DFT results

DFT-r2SCAN predicts that Pb3TiO6 (space group R3, no. 146) has a net magnetic moment of 0.00 μB per atom.
learned potential, on a structure that it relaxed and DFT didn't gives the MgIrGa (100) surface (space group Pnma, no. 62) an adsorption energy of C by a learned potential, which relaxed the structure of 2.48 eV, an adsorption energy of O by a learned potential, which relaxed the structure of 0.27 eV and an adsorption energy of C less that of O by a learned potential, which relaxed the structure of 2.21 eV.